Computed values

Crystal & Case & Method & Remark & Result \\
\hline
a-GaZnO (Ga:Zn = 2:1) & Ga atom (neighbours O at 1.78, 1.82, 1.89 and 2.00 Å; nearest metal Ga at 2.75 Å; 2.42 Å from the defect) at an O vacancy (charge +1; the missing O was bonded to 2 Ga and 1 Zn; nearest metals Ga at 1.5 Å, Zn at 2.3 Å, Ga at 2.4 Å, Ga at 3.0 Å and Ga at 3.1 Å) & HSE06 on r²SCAN geometries & a learned potential made the glass; this form is never the stable one in HSE06 & s-channel spin population in the atom's projector augmented-wave sphere 0.002 electrons; p-orbital spin population in the atom's PAW sphere 0.011 electrons; spin-up minus spin-down d occupation in the atom's PAW sphere 0.008 electrons \\
free pair of neutral aluminum and strontium atoms & most stable electronic state found & scalar-relativistic r²SCAN & - & energy of the next electron configuration found above the lowest at 0.2 Å separation 0.67 eV; energy of the next electron configuration found above the lowest at 0.25 Å separation 0.11 eV; energy of the next electron configuration found above the lowest at 0.3 Å separation 0.77 eV; energy of the next electron configuration found above the lowest at 0.35 Å separation 0.15 eV; energy of the next electron configuration found above the lowest at 0.4 Å separation 0.66 eV; energy of the next electron configuration found above the lowest at 0.5 Å separation 0.81 eV \\
hydroxylated monoclinic HfO2(-111), with 2.3 terminal OH and 2.3 bridging OH per nm², after adsorbing 6.1 HCl per nm² & removal of one surface atom as H2O(g), 1.31 nm² cell & RPBE//r²SCAN+rVV10 & not checked against measurements; an upper bound & E$_{removal}$ (easiest site found, any ligands from the surface) 0.63 eV \\
β-Si$_3$N$_4$(0001) with 6.0 NH$_2$/nm² and 6.0 NH/nm² & band of the rock of CH3 bonded to Si (the 2nd highest in wavenumber of 3 such; one mode per cell) at the reacting site after the step N-H* + SiMe3Cl → N-SiMe2Cl* + CH4, A$_{cell}$ = 1.5 nm² & rev-vdW-DF2 & such values missed their lab check in r2SCAN+rVV10; the product may have lower forms & harmonic wavenumber 745 cm⁻¹ \\